Ga₂In₂AsN₃ (space group #42)
functional: PBEsol
ρ_calc: 6.404 g cm⁻³
avg. NN distance rNN: 2.085 angstrom
a-axis lattice constant: 7.017 angstrom
unit-cell parameter b: 7.224 angstrom
c-axis lattice parameter: 9.945 angstrom
average distance d_avg from As to the 4 nearest atoms: 2.433 angstrom